r2SCAN+rVV10 run on monoclinic Al(OH)2I·2H2O [C2/c] finished: n(Al 3p) per atom summed over filled states = 0.7, centre of gravity of the occupied Al 3p states with respect to the top of the valence band = -4.91 eV, n(O 2p) per atom summed over filled states = 5.1, centre of gravity of the occupied O 2p states with respect to the top of the valence band = -4.37 eV, n(H 1s) per atom summed over filled states = 0.4, centre of gravity of the occupied H 1s states with respect to the top of the valence band = -7.30 eV
r2SCAN+U run on tetragonal W4AmKO12 [P4/mmm] finished: n(K 3p) per atom summed over filled states = 5.9, barycentre of the filled part of the K 3p band referenced to the Fermi energy = -13.96 eV, n(Am 6d) per atom summed over filled states = 0.9, barycentre of the filled part of the Am 6d band referenced to the Fermi energy = -6.06 eV, n(Am 5f) per atom summed over filled states = 6.7, barycentre of the filled part of the Am 5f band referenced to the Fermi energy = -0.41 eV
r²SCAN run on tetragonal Mo2SrSi2C [P4/mmm] finished: n(Mo 4d) per atom summed over filled states = 5.3, barycentre of the filled part of the Mo 4d band referenced to the Fermi energy = -2.98 eV, n(Si 3p) per atom summed over filled states = 3.0, barycentre of the filled part of the Si 3p band referenced to the Fermi energy = -3.17 eV, n(C 2p) per atom summed over filled states = 3.2, barycentre of the filled part of the C 2p band referenced to the Fermi energy = -4.12 eV
r²SCAN run on BaHgP2O7 [P-1] finished: n(O 2p) per atom summed over filled states = 5.1, centre of gravity of the occupied O 2p states with respect to the top of the valence band = -2.96 eV
r2SCAN+rVV10 run on tetragonal Zn4MnPo5 [I-4] finished: n(Mn 3d) per atom summed over filled states = 5.3, centre of gravity of the occupied Mn 3d states with respect to the top of the valence band = -3.29 eV, n(Zn 3d) per atom summed over filled states = 10, centre of gravity of the occupied Zn 3d states with respect to the top of the valence band = -7.02 eV, n(Po 6p) per atom summed over filled states = 5.0, centre of gravity of the occupied Po 6p states with respect to the top of the valence band = -2.32 eV
r2SCAN+U run on tetragonal AmCu2NaF8 [I422] finished: n(F 2p) per atom summed over filled states = 5.6, centre of gravity of the occupied F 2p states with respect to the top of the valence band = -4.84 eV
r²SCAN run on Sr2AlGe3 [Fmmm] finished: n(Al 3p) per atom summed over filled states = 2.4, barycentre of the filled part of the Al 3p band referenced to the Fermi energy = -3.45 eV, n(Ge 4s) per atom summed over filled states = 1.4, barycentre of the filled part of the Ge 4s band referenced to the Fermi energy = -8.95 eV, n(Ge 4p) per atom summed over filled states = 3.3, barycentre of the filled part of the Ge 4p band referenced to the Fermi energy = -3.00 eV
r²SCAN run on cubic plutonium sesquicarbide [I-43d] finished: n(Pu 6d) per atom summed over filled states = 2.1, barycentre of the filled part of the Pu 6d band referenced to the Fermi energy = -3.61 eV, n(Pu 5f) per atom summed over filled states = 5.2, barycentre of the filled part of the Pu 5f band referenced to the Fermi energy = -1.08 eV, n(C 2p) per atom summed over filled states = 2.9, barycentre of the filled part of the C 2p band referenced to the Fermi energy = -4.31 eV